Within PBEsol ΔSCF on r2SCAN geometries, Al on Si's site next to Ti on Si's site in beta-Si3N4 [P63/m] (charge -1, atom: Ti with 4 N at 1.83 to 1.90 Å, part of the defect) (remark: such values missed their lab check, which had only other elements) is found to have a Ti 2p binding energy minus that of titanium substituting for silicon in charge state 0 of -0.66 eV.
Within PBEsol ΔSCF on r2SCAN geometries, a Ti atom (bonded to 1 C at 1.95 Å and 5 N at 2.08 to 2.21 Å; bonded to the added C; in the electrode's outer plane) at interstitial C (2.1 Å into the monoclinic HfO2(010) from the electrode's outer plane) in a stack of MIM structure with a monoclinic HfO2(010) dielectric and TiN(001) electrodes (remark: atoms' shifts narrowly missed their lab check; one small model of the interface; the stack has a lower, rebuilt form; includes a wider rearrangement of the stack; atoms move off their sites) is found to have a ΔBE (Ti 2p, same atom, with defect minus without) of 0.23 eV, a Ti 2p chemical shift due to initial-state effects, relative to the same atom in the defect-free system of -0.10 eV and a final-state component of the Ti 2p CLS vs. the same atom in the defect-free cell of 0.33 eV.
Within r2SCAN ΔSCF, a pair made of titanium replacing gallium and beryllium replacing gallium in monoclinic Ga2O3 (charge 0, on the Ga site with 4 O at 1.84 to 1.87 Å and the Ga site with 6 O at 1.94 to 2.08 Å, atom: Ti with 6 O at 1.81 to 2.24 Å, part of the defect) (remark: such values missed their lab check, which had only other elements) is found to have a Ti 2p binding energy minus that of titanium substituting for gallium in charge state +1 of -0.62 eV, an initial-state component of the Ti 2p XPS chemical shift, referenced to titanium substituting for gallium in the +1 charge state of -0.74 eV and a final-state contribution to the Ti 2p core-level shift relative to Ti on the Ga site in charge state +1 of 0.12 eV.